{"compound": "Co₄Ni₃Cu intermetallic", "space_group": "Pmmm, orthorhombic", "system": "uniaxial [010] strain of +3%, laterally clamped", "method": "DFT-LDA", "net magnetic moment μ [μ_B/atom]": 1.05}
{"compound": "Mo6CoIr", "space_group": "Pm-3", "method": "PW91", "net magnetic moment μ [μ_B/atom]": 0.21}
{"compound": "Na₂MnGeO₄", "space_group": "Pc, monoclinic", "method": "r²SCAN", "net magnetic moment μ [μ_B/atom]": 0.62}
{"compound": "Sr₂ZrRuO₆ (strontium zirconium ruthenium oxide)", "space_group": "I4/m, tetragonal", "method": "TPSS", "net magnetic moment μ [μ_B/atom]": 0.20}
{"compound": "Mo₂PTe₂", "space_group": "R3̄m, rhombohedral", "method": "r2SCAN+rVV10", "net magnetic moment μ [μ_B/atom]": 0.22}
{"compound": "CrTiNbN₃ (chromium titanium niobium nitride)", "space_group": "P3̄m1, trigonal", "method": "WC", "net magnetic moment μ [μ_B/atom]": 0.36}
{"compound": "TaNb₄VN₆ (tantalum niobium vanadium nitride)", "space_group": "P4/mmm, tetragonal", "system": "under 10 GPa pressure", "method": "WC", "net magnetic moment μ [μ_B/atom]": 0.07}
{"compound": "VHfSSe3", "space_group": "Pm", "method": "GGA-PBE", "net magnetic moment μ [μ_B/atom]": 0.19}
{"compound": "CoAu2AgSn4", "space_group": "P2/m", "method": "GGA-PBE", "net magnetic moment μ [μ_B/atom]": 0.08}
{"compound": "cobalt metal", "space_group": "Fm3̄m, cubic", "expt.": "saturation moment per atom 1.7 μB (fcc, approximate value)", "method": "GGA-PBE", "net magnetic moment μ [μ_B/atom]": 1.61}
{"compound": "Bi₂FeAlO₆ (bismuth iron aluminum oxide)", "space_group": "C2/m, monoclinic", "method": "PBE+U", "remark": "doubtful: the result may owe much to the strain of another method's geometry", "net magnetic moment μ [μ_B/atom]": 0.50}
{"compound": "Th₂CoAu₃ intermetallic", "space_group": "P6̄m2, hexagonal", "method": "r²SCAN", "net magnetic moment μ [μ_B/atom]": 0.23}